DFT results

compound & system & theory & remark & initial-state In 1s core-level shift (CLS) from the mean In binding energy in the defect-free film [eV] & initial-state In 1s core-level shift (CLS) from the same atom's binding energy in the pristine structure [eV] \\
\hline
amorphous InGaZnO4 (cooled at 3 K/ps) & In atom (bonded to 5 O; to 6 O without the defect; 3.52 Å from the defect) at an O vacancy holding one H (charge -1; as H on metal; the missing O was bonded to 2 In and 1 Ga; nearest metals Ga at 1.7 Å, In at 1.8 Å, In at 2.2 Å, Ga at 3.3 Å and Zn at 3.5 Å) & DFT-r2SCAN & not checked against measurements; a learned potential made the glass; it may ionize in a larger cell; metals trap two of the electrons, and in HSE06 such forms are almost never as stable as charge +1; without the cell's charged background, about 0.2 eV higher per unit of positive charge; with the core hole its sign may differ & -0.11 & 0.01 \\